DFT results

formula	system	functional	theoretical smallest direct gap [eV]
novgorodovaite (CaCH2O3Cl)	ε_biax = +1% in the (001) plane	LAK	4.312